| compound | symmetry | system | functional | remark | log10 of the vacancy-to-host-atom ratio at which half of the sulfur is trapped at 100 °C | log10 of the vacancy-to-host-atom ratio at which half of the sulfur is trapped at 400 °C | log10 of the vacancy-to-host-atom ratio at which half of the sulfur is trapped at 800 °C |
|---|---|---|---|---|---|---|---|
| Ni3Al | Pm-3m | S at a vacancy trap on the Al sublattice | PBEsol on rescaled r2SCAN geometries | not checked against measurements; run without spin, though r2SCAN would give the crystal moments | -44.0 | -25.6 | -17.0 |
| TiSi2 | Cmcm | S at a vacancy trap on the Ti sublattice | r2SCAN | not checked against measurements | -42.0 | -23.4 | -14.8 |